[r2SCAN] SrNbO₃ (space group C222₁): magnetization M = 0.00 μ_B/atom
[HSE06] c-indium(III) oxide: calculated min. direct gap = 2.65 eV [expt.: band gap 2.7 eV]
[r2SCAN] Cs₂Zr₉Ru₁₂Al₅As₂ (space group P-4m2): G-modulus = 37 GPa, Young's modulus of elasticity = 87 GPa
[G0W0@r²SCAN] Na₂Ba₂(O₂)₃ (space group C2/m): calculated minimum direct gap minus fundamental gap from G0W0, excluding exciton binding = 0.00 eV
[band alignment (HSE06, as a correction to r²SCAN)] Sr₄Ca₂Pb₂Mg₃NiW₄O₂₄(1 -1 1) surface (space group P-1), against: InP (remark: about 1.6 eV more on a face of like energy): HSE06 VBO for holes coming from InP = -0.10 eV
[r2SCAN] Ca3ZnO4 (space group P2/m): formation energy = -2.76 eV per atom
[r2SCAN] Ca₂AgSi₂ (space group C2/m), neutral Ca monovacancy (V_Ca), Ca-rich limit: E_form = 2.99 eV
[py-sc-fermi, on r²SCAN's energies with HSE06's band edges] NaCl-type barium oxide, put: acceptor, on: cation, density: 19, kelvin: 700, level: hse06-edges: common logarithm of the number of mobile holes per cubic centimetre at 700 K = 17.4, EF − E_VBM (T = 700 K) = 0.48 eV
[r2SCAN] Th₃Au₄Sn₄(1 0 1) surface (space group I-42m) (remark: may be polar): γ_surf = 1.01 J/m2
[r²SCAN+rVV10] SrSmInSeS3 (space group Pnma): formation energy = -1.79 eV per atom
[DD-r²SCANH with spin-orbit coupling] Ba₂Sr₂Ga₂TiTeO₁₂ (space group R-3m): DD-r2SCANH minimum direct gap minus fundamental gap = 0.00 eV
[r2SCAN] BaBe13 (space group P-6): formation energy = 0.06 eV per atom
[r2SCAN] Ba₂NiGe₂ (space group P-1): crystallographic density Dx = 5.64 g/cc, energy relative to the most stable decomposition products = 69 meV per atom, atomization energy per atom = 3.84 eV per atom, D(EF) = 0.32 per eV per atom
[r2SCAN] Pd₃Hg (space group I4/mmm): bulk modulus B0 = 156 GPa
[r2SCAN] Sc₆Nb₂₁C₂₆ (space group Fm-3m): bulk modulus B0 = 272 GPa
[RPBE] MgNi₈Zn₁₁Ge₄(1 1 1) surface (space group P1) (remark: relaxed again to a volume 9% larger than its try's): O adsorption energy (RPBE) = -0.39 eV, CO adsorption energy (RPBE) = -1.09 eV, relative adsorption energy Ead(O) − Ead(CO) at the RPBE level = 0.70 eV